HSE06 gives Ge1 La6 Pb2 (No. 38) a calculated band-gap energy of 0.00 eV.
LC-ωPBE gives C₃H₃BrN₂Se₃ (No. 11) a calculated band-gap energy of 6.97 eV.